Calculated properties

Crystal, Symmetry, System, Method, Average DOS within approximately ±0.2 eV of the Fermi level [states/eV per atom], Mean Fermi velocity ⟨vF⟩ [10⁵ m/s], Direction-averaged ωp [eV], Unscreened plasma energy in the basal plane [eV], c-axis unscreened plasma energy [eV], ρ × λ (directional average) [10⁻¹⁶ Ω m²]
Ba2SiAl, R3m, on the lattice of Ba2GaAl, r²SCAN, 0.850, 3.130, 2.711, 3.010, 1.980, 25.07